DFT results

Crystal	Space group	Case	Functional	Length of the most stretched Al–N bond at 12.5% tensile strain [Å]	Length of the most stretched Al–N bond at 15% tensile strain [Å]	Length of the most stretched Al–N bond at 16.2% tensile strain [Å]	Length of the most stretched Al–N bond at 16.7% tensile strain [Å]	Length of the most stretched Al–N bond at 17.5% tensile strain [Å]
AlN	P63mc	ordered alloy with Mn on 1 of 8 Al sites, wurtzite structure, neutral Al7MnN8 cell of symmetry P3m1, in tension along [0001], other stresses relaxed	r²SCAN	2.105	2.196	2.285	2.350	2.458